Simulation summary

- Ta₂Li in P2₁/m, #11: HSE06 enthalpy of formation 0.35 eV/atom
- PdAuCuSn in P1̄, #2: PBEsol computed band-gap energy 0.00 eV
- zinc-blende SiGe in F-43m, at 4.5 GPa: WC volume per atom 20.7 Å³ per atom
- MgCaZn3Se5 in Imm2: r2SCAN lowest Γ-point phonon frequency excluding acoustic modes (imaginary reported as negative) 25.70 cm-1, average electronic part of the relative permittivity 5.338, mean long-wavelength refractive index 2.310
- FrAu3S2 in P-3m1: PET-MAD-S 1.6 (machine-learned potential) (remark: without LO-TO splitting) maximum zone-center phonon frequency (no LO-TO splitting) 330 cm-1
- ScInPbCl₆ in P312, #149: PBEsol (remark: without LO-TO splitting) maximum zone-center phonon frequency (no LO-TO splitting) 270 cm-1
- PbSe₂ (lead diselenide) in I4/mcm, #140: GFN1-xTB (tight binding) volume per atom 23.3 Å³ per atom
- NiRu in Pm-3m, on the lattice of NiMn: HISS computed band-gap energy 0.00 eV
- Sc3PTe2 in I4/mmm: HSE06 elastic modulus C33 71.69 GPa, elastic modulus C44 33.33 GPa, νH 0.243, longitudinal wave velocity of the polycrystalline aggregate 4.838 km/s, speed of sound (shear waves, polycrystal) 2.817 km/s, elastic Debye temperature θD 326.5 K
- B2 PtAl: rSCAN average DOS within approximately ±0.4 eV of the Fermi level 0.310 states/eV per atom
- CsRbMg₃SiAs₄ in P2, #3: PBEsol K0 25 GPa
- CoCuPd8 in Cmmm, at 9 GPa: PBEsol net magnetic moment μ 0.38 μB/atom